First-principles data

At the HSE06 level, polar orthorhombic (Pca21) Hf0.5Zr0.5O2 with Gd on 6.25% of the cation sites, Ge on 3.12% of the cation sites and compensating vacancies on 1.56% of the O sites (stress-free, one quasi-random Zr15Hf14Gd2GeO63 cell, single domain, axis 1 the long one and 3 along the polarization as counted from fluorite) (remark: not checked against measurements) shows a stress-form piezoelectric constant (e31) of -1.37 C m⁻², a stress-form piezoelectric constant (e32) of -1.23 C m⁻², a stress-form piezoelectric constant (e15) of -0.09 C m⁻² and a stress-form piezoelectric constant (e24) of 0.63 C m⁻².